the gas-phase reaction Ru(CO)4(py) → Ru(CO)4 + pyridine (py: pyridine) was studied in a collision-limit estimate on r2SCAN-D4//PBE0-D3(BJ) (remark: not checked against measurements), where its log10 k_∞ (s⁻¹), upper bound, 200 °C equals 6.3, its log10 k_∞ (s⁻¹), upper bound, 300 °C equals 8.4 and its log10 k_∞ (s⁻¹), upper bound, 400 °C equals 9.9.
Within a collision-limit estimate on r2SCAN-D4//PBE0-D3(BJ), the gas-phase reaction NbCl5(AsH3) → NbCl5 + AsH3 (remark: not checked against measurements; at the collision or kT/h limit) is found to have a log10 k_∞ (s⁻¹), upper bound, 300 °C of 13.1.